Simulation summary

compound  space group  case  functional  remark  result
wurtzite GaN  P63mc  interstitial Rh, in its lowest form at each charge  HSE06 hybrid DFT  not checked against measurements  minimum principal component of the elastic dipole tensor for q = 0 (positive = expansive) 22.6 eV; median of the three elastic dipole tensor eigenvalues for the defect with charge 0 (positive when the crystal tends to expand) 24.5 eV; largest principal value of the elastic dipole tensor in charge state 0 (positive for lattice expansion) 27.4 eV
monoclinic zirconia  No. 14  substitutional calcium on the zirconium site (CaZr), most stable geometry for each charge state  r2SCAN meta-GGA  a doubtful state; not checked against measurements  minimum principal component of the elastic dipole tensor for q = 0 (positive = expansive) -0.5 eV; median of the three elastic dipole tensor eigenvalues for the defect with charge 0 (positive when the crystal tends to expand) 8.3 eV; largest principal value of the elastic dipole tensor in charge state 0 (positive for lattice expansion) 16.0 eV
zinc-blende silicon carbide  -  substitutional rhodium on the silicon site (RhSi), most stable geometry for each charge state  DD-r2SCAN  not checked against measurements  minimum principal component of the elastic dipole tensor for q = 0 (positive = expansive) 4.9 eV; median of the three elastic dipole tensor eigenvalues for the defect with charge 0 (positive when the crystal tends to expand) 5.3 eV; largest principal value of the elastic dipole tensor in charge state 0 (positive for lattice expansion) 12.5 eV
β-silicon nitride  No. 176  hydrogen-hydrogen pair (H_i–H_i), most stable geometry for each charge state  DD-r2SCAN  not checked against measurements  minimum principal component of the elastic dipole tensor for q = 0 (positive = expansive) -0.8 eV; median of the three elastic dipole tensor eigenvalues for the defect with charge 0 (positive when the crystal tends to expand) 3.0 eV; largest principal value of the elastic dipole tensor in charge state 0 (positive for lattice expansion) 3.0 eV
cubic yttrium oxide  -  substitutional chlorine on the oxygen site (ClO), most stable geometry for each charge state  HSE06 hybrid DFT  not checked against measurements  minimum principal component of the elastic dipole tensor, charge state +1, Fermi level at the valence band maximum (positive for expansion) 5.1 eV; elastic dipole P_mid (intermediate eigenvalue, positive for outward expansion of the crystal), charge +1, EF = VBM 10.1 eV; highest elastic dipole principal value for the defect with charge +1, Fermi level at the top of the valence band (expansion positive) 17.9 eV
theta-alumina  No. 12  fluorine-hydrogen pair (F_O–H_i), most stable geometry for each charge state  HSE06 hybrid DFT  not checked against measurements  minimum principal component of the elastic dipole tensor, charge state -2, Fermi level at the valence band maximum (positive for expansion) 6.4 eV; elastic dipole P_mid (intermediate eigenvalue, positive for outward expansion of the crystal), charge -2, EF = VBM 12.0 eV; highest elastic dipole principal value for the defect with charge -2, Fermi level at the top of the valence band (expansion positive) 22.9 eV
diamond cubic Si  Fd-3m  interstitial B, in the lowest form on its migration path  HSE06 hybrid DFT  a rival form or path lies close; the same calculation in r2SCAN missed its lab check  minimum principal component of the elastic dipole tensor, charge state +1, Fermi level at the valence band maximum (positive for expansion) -3.8 eV; elastic dipole P_mid (intermediate eigenvalue, positive for outward expansion of the crystal), charge +1, EF = VBM -1.1 eV; highest elastic dipole principal value for the defect with charge +1, Fermi level at the top of the valence band (expansion positive) -1.1 eV
alpha-quartz GeO2  P3121  F on O's site next to a vacancy of Ge, in its lowest form at each charge  DD-r2SCAN  the supercell may bias an open shell's anisotropy; not checked against measurements  minimum principal component of the elastic dipole tensor for q = 0 (positive = expansive) -11.5 eV; median of the three elastic dipole tensor eigenvalues for the defect with charge 0 (positive when the crystal tends to expand) -1.9 eV; largest principal value of the elastic dipole tensor in charge state 0 (positive for lattice expansion) 6.2 eV
MgO  Fm-3m  Cd on Mg's site, in its lowest form at each charge  DD-r2SCAN  the supercell may bias an open shell's anisotropy; not checked against measurements  minimum principal component of the elastic dipole tensor, charge state +1, Fermi level at the valence band maximum (positive for expansion) 7.5 eV; elastic dipole P_mid (intermediate eigenvalue, positive for outward expansion of the crystal), charge +1, EF = VBM 7.5 eV; highest elastic dipole principal value for the defect with charge +1, Fermi level at the top of the valence band (expansion positive) 12.3 eV
wurtzite aluminum nitride  -  interstitial sulfur atom (S_i), in the most stable geometry along its diffusion pathway  GGA-PBEsol  not checked against measurements  minimum principal component of the elastic dipole tensor for q = 0 (positive = expansive) 19.9 eV; median of the three elastic dipole tensor eigenvalues for the defect with charge 0 (positive when the crystal tends to expand) 20.3 eV; largest principal value of the elastic dipole tensor in charge state 0 (positive for lattice expansion) 29.4 eV
ordered Hf0.5Zr0.5O2  No. 7  interstitial carbon atom (C_i), ordered alloy, lowest-energy configuration along the migration path  r2SCAN meta-GGA  a rival form or path lies close; not checked against measurements  minimum principal component of the elastic dipole tensor, charge state +4, Fermi level at the valence band maximum (positive for expansion) 7.8 eV; elastic dipole P_mid (intermediate eigenvalue, positive for outward expansion of the crystal), charge +4, EF = VBM 19.1 eV; highest elastic dipole principal value for the defect with charge +4, Fermi level at the top of the valence band (expansion positive) 27.4 eV
ferroelectric orthorhombic hafnium oxide  -  fluorine-titanium pair (FO–TiHf), most stable geometry for each charge state  DD-r2SCAN  not checked against measurements  minimum principal component of the elastic dipole tensor, charge state +1, Fermi level at the valence band maximum (positive for expansion) -11.4 eV; elastic dipole P_mid (intermediate eigenvalue, positive for outward expansion of the crystal), charge +1, EF = VBM -5.3 eV; highest elastic dipole principal value for the defect with charge +1, Fermi level at the top of the valence band (expansion positive) -1.7 eV
β-gallium oxide  -  fluorine-vacancy pair (FO–VO), in the most stable geometry along its diffusion pathway  GGA-PBEsol  the pair may not be bound; a rival form or path lies close; not checked against measurements  minimum principal component of the elastic dipole tensor, charge state +3, Fermi level at the valence band maximum (positive for expansion) 3.3 eV; elastic dipole P_mid (intermediate eigenvalue, positive for outward expansion of the crystal), charge +3, EF = VBM 8.1 eV; highest elastic dipole principal value for the defect with charge +3, Fermi level at the top of the valence band (expansion positive) 12.9 eV
cubic indium oxide  -  substitutional nitrogen on the oxygen site (NO), most stable geometry for each charge state  HSE06 hybrid DFT  not checked against measurements  minimum principal component of the elastic dipole tensor, charge state -1, Fermi level at the valence band maximum (positive for expansion) 3.4 eV; elastic dipole P_mid (intermediate eigenvalue, positive for outward expansion of the crystal), charge -1, EF = VBM 3.6 eV; highest elastic dipole principal value for the defect with charge -1, Fermi level at the top of the valence band (expansion positive) 4.0 eV
IGZO  No. 10  substitutional gold on the gallium site (AuGa), cation-ordered structure, lowest-energy configuration for each charge state  r2SCAN meta-GGA  the supercell may bias an open shell's anisotropy; not checked against measurements  minimum principal component of the elastic dipole tensor, charge state +1, Fermi level at the valence band maximum (positive for expansion) 6.6 eV; elastic dipole P_mid (intermediate eigenvalue, positive for outward expansion of the crystal), charge +1, EF = VBM 11.1 eV; highest elastic dipole principal value for the defect with charge +1, Fermi level at the top of the valence band (expansion positive) 13.3 eV
theta-tantalum nitride  No. 187  substitutional aluminum on the tantalum site (AlTa)  GGA-PBEsol  not checked against measurements  P_min, lowest principal value of the elastic dipole tensor Pij (P > 0 for expansion) -4.4 eV; second-largest principal component of the elastic dipole tensor (positive if the defect expands the lattice) -4.4 eV; largest principal value of the elastic dipole tensor (positive for lattice expansion) -3.6 eV
wurtzite zinc oxide  -  vacancy-hydrogen pair (V_Zn–H_i), most stable geometry for each charge state  HSEsol  not checked against measurements  minimum principal component of the elastic dipole tensor, charge state +1, Fermi level at the valence band maximum (positive for expansion) 1.9 eV; elastic dipole P_mid (intermediate eigenvalue, positive for outward expansion of the crystal), charge +1, EF = VBM 5.1 eV; highest elastic dipole principal value for the defect with charge +1, Fermi level at the top of the valence band (expansion positive) 5.6 eV